Si3H, ultrathin sheet, F substitution at the outermost H sites / WC / ionization energy: 6.6 eV
chalcopyrite AGSe, (110) surface plane, 6.3 Å slab / hybrid DFT (HSE06) / electron affinity χ: 4.2 eV